Simulation summary

## wurtzite aluminum nitride in P63mc, Na_{Al}, charge +1, spin 3/2, about C3v symmetry, nucleus: Al with 4 N at 1.86 to 1.90 Å, 3.22 Å from the atom with the most spin, mean of 3 alike
HSE06 results
remark: the isotropic part lacks core polarization
isotropic ²⁷Al HFCC: -3.72 MHz
axial part b of the aluminum-27 hyperfine interaction (A∥ = A_iso + 2b): 0.21 MHz

## unterminated diamond(100) (2×1) with symmetric surface dimers, etch step CF4(g) → CF3 (on 1 C) + F (on 1 C) (CF4 breaking its C-F bond), 1.01 nm² cell
r2SCAN+rVV10 results
remark: r2SCAN+rVV10's magnetism here may be an artefact; charges from the smooth valence density
transition-state Bader charge q of the reacting fluorine atom: -0.53 e